Rb3Bi2CuS5 (P2/c)
functional: r2SCANh
V/N: 29.1 Å^3/atom

GdLuY2RuBr5 (P1)
functional: r2SCAN+U
V/N: 29.6 Å^3/atom

CaAl2TaS6 (P-1)
functional: r2SCAN+rVV10
V/N: 23.2 Å^3/atom

Ni6ZnSn (P-6m2)
functional: DFT (r2SCAN)
V/N: 11.9 Å^3/atom

AlNbMoO7 (P2_13), without spin polarization
functional: r2SCAN+rVV10
V/N: 16.9 Å^3/atom

CaSc2Si2 (Cmce)
functional: DFT (r2SCAN)
V/N: 21.7 Å^3/atom

La4Ni2Ru (I-42d)
functional: DFT (r2SCAN)
V/N: 25.2 Å^3/atom

TaV4CoGa4 (P4/m)
functional: DFT (r2SCAN)
V/N: 14.2 Å^3/atom

Bi2CrSbS6 (P2_1/m)
functional: DFT (r2SCAN)
V/N: 23.0 Å^3/atom

VNi3P3 (P6_3/mcm)
functional: r2SCAN+rVV10
V/N: 13.4 Å^3/atom

MgNb2Si (Fmm2)
functional: DFT (r2SCAN)
V/N: 17.9 Å^3/atom

NaSr2TcO6 (P21/c)
functional: DFT (r2SCAN)
V/N: 13.4 Å^3/atom